First-principles data

GGA-PBEsol run on SnGeSSe in R3m, no. 160, (11-20)-oriented surface, thickness t = 6.0 Å finished: surface energy σ = 0.42 J/m^2
GGA-PBEsol run on η-Ta2N3, (100)-oriented surface, thickness t = 8.2 Å finished: surface energy σ = 2.13 J/m^2
PBE+D3 run on Ga2NAs in R3m, no. 160, (11-20)-oriented surface, thickness t = 7.1 Å (remark: doubtful: it includes the strain energy of another functional's geometry) finished: surface energy σ = 0.36 J/m^2
SevenNet-0 (machine-learned potential) run on polar orthorhombic hafnium oxide in Pca2_1, no. 29, (100)-oriented surface, thickness t = 5.2 Å finished: surface energy σ = 1.06 J/m^2
DFT-LDA run on GaAl3AsSb3 in R3m, (11-20) surface, 10.8 Å film (remark: doubtful: it includes the strain energy of another functional's geometry) finished: surface energy σ = 0.71 J/m^2
SevenNet-l3i5+D3(BJ) (machine-learned potential) run on Zn5S2Se2Te in I-4m2, no. 119, (100)-oriented surface, thickness t = 4.0 Å finished: surface energy σ = 0.49 J/m^2
RPBE run on CrAu4 in I4/m, no. 87, (110)-oriented surface, thickness t = 13.9 Å (remark: doubtful: it includes the strain energy of another functional's geometry) finished: surface energy σ = 1.08 J/m^2
MACE-MPA-0 (machine-learned potential) run on alpha-Zr in P63/mmc, (11-20) surface, 6.4 Å film (remark: doubtful: the cells may differ in a second way, such as a distortion that only some of them made, so their differences needn't come from the stated change) finished: surface energy σ = 1.59 J/m^2; vs lab value: Zr (α (hcp), P63/mmc): mean surface energy 1.9 J/m²
revTPSS run on GeSiO4 in C2221, (110) surface, 15.0 Å film (remark: doubtful: it includes the strain energy of another functional's geometry) finished: surface energy σ = 0.93 J/m^2
DFT-LDA run on ZrTiN2 in R-3m, no. 166, (11-20)-oriented surface, thickness t = 4.7 Å (remark: doubtful: it includes the strain energy of another functional's geometry) finished: surface energy σ = 3.27 J/m^2
r2SCAN meta-GGA run on TiP-type HfP in P63/mmc, (11-20) surface, 9.1 Å film finished: surface energy σ = 1.85 J/m^2
PET-OMat-S (machine-learned potential) run on SnGe2SeTe2 in P3m1, no. 156, (11-20)-oriented surface, thickness t = 6.3 Å finished: surface energy σ = 0.34 J/m^2